Computed values

## Mn1 Si1 Y1 (Pnma)
r2SCAN results
net magnetic moment μ: 0.0 μB per atom

## Mg2As2O7·2H2O (P21/c)
HSE06 results
calculated min. direct gap: 5.85 eV

## Rh1 S1 Sn1 (Pbca), Vac_Rh (q = 0)
r2SCAN results
change in net magnetic moment per vacancy: 0.95 Bohr magnetons

## K2SrCdSb2 (Pmc21)
r²SCAN+rVV10 results
crystal density: 4.36 g/cm^3
ΔE vs. competing phases: -18 meV atom⁻¹
cohesion energy: 2.57 eV/atom

## (0 1 0)-oriented Ag1 C4 N3 surface (Ima2)
r²SCAN+rVV10 results
surface formation energy: 0.2 J m⁻²

## ordered Mg0.75Cd0.25Te (P-4m2), Ti_Cd
the study of a defect in HSE06 (with r²SCAN+rVV10's lattice and size correction) results
EC − ED (HSE06): 1.69 eV
HSE06 energy separation between the deepest defect level and the nearest band edge: 1.08 eV

## Mg1 N3 Ta2 (P63/mcm), start: HSE06
GW (G₀W₀@HSE06) results
calculated energy band gap: 0.2 eV

## ZrCuSiAs (P4/nmm)
revTPSS results
atomic volume: 16 Å³ per atom